Compound, Case, Method, Remark, Zr 3d core-level shift relative to the same atom in the defect-free structure [eV]
bilayer of a-Hf0.5Zr0.5O2 on top of a-SiO2, Zr atom (bonded to 5 O at 1.97 to 2.81 Å; 3.9 Å from the defect's centre; 2.3 Å into the amorphous Hf0.5Zr0.5O2 from the interface) at an O vacancy (charge -2; 5.6 Å into the amorphous Hf0.5Zr0.5O2 from the interface) in a stack, r2SCAN ΔSCF on HSE06 geometries, atoms' shifts narrowly missed their lab check; one small model of the interface; includes a wider rearrangement of the stack, -2.04